Simulation summary

Compound; Space group; Case; Theory; Remark; Result
GaAl5N5As; R3, rhombohedral; -; GGA-PBEsol; without LO-TO splitting; top zone-centre optical mode 696 cm-1
Sc2InGaN4; P3m1, trigonal; uniaxial [0001] strain of +1.6%, laterally clamped; evGW0@r2SCAN; -; calculated energy band gap 2.4 eV
Ga4AlSbAs4; R3m; -; MACE-MPA-0 (machine-learned potential); -; "G_VRH 29.30 GPa; E_Hill 75.62 GPa; elastic constant C11 106.8 GPa; elastic constant C12 40.56 GPa; elastic constant C13 32.48 GPa; elastic constant C33 116.3 GPa"
PdGeTe; Pmn21, orthorhombic; -; r²SCAN; -; room-temperature resistivity 32 uOhm cm